Computed values

crystal	symmetry	system	functional	remark	cell volume per atom [Å³/atom]
GaNi$_{3}$Co$_{4}$	I4/mmm	(001) in-plane biaxial strain of +0.5%	PBEsol	-	10.7
CaLi$_{2}$AsP	Cm	-	PBEsol	doubtful: it relaxed to a cell whose proportions differ from the given one's by over 8%	17.9